Computed values

amorphous SiO2 with 4.1 OH per 100 Å² of surface, reaction O-H* + SiMe2(tBu)(NMe2) → O-SiMe2(tBu)* + HNMe2 (SiMe2(tBu)(NMe2) = (tert-butyl)(dimethylamino)dimethylsilane), 1.45 nm² cell, gas at 10 Pa; transition-state theory on HSE06-D3(BJ)//r²SCAN+rVV10 (remark: not checked against measurements; one patch of a glass that a learned potential made; the slab has a lower form); lg(k_des/s⁻¹) for gaseous product desorption, T = 250 °C 13.0